Computed values

* fluorinated monoclinic HfO₂(001) surface with 7.6 bridging F atoms per nm², surface Hf atom (bonded to 4 O and 2 F, and to Cl of the adsorbate; 1.0 Å below the adsorbate-free surface's top heavy atom) beside intact adsorbed BCl3, surface concentration Γ = 0.95 nm⁻²: r2SCAN+rVV10 (remark: one of several forms of this termination; the surface is metastable, as it has a lower form; partly dissociated, with a bond stretched by over 18%) distance from Hf to its nearest bonded O neighbour 2.03 Å, longest Hf–O bond length 2.23 Å, distance from Hf to its nearest bonded F neighbour 2.08 Å, longest Hf–F bond length 2.09 Å, hafnium–chlorine bond distance to the adsorbate 2.55 Å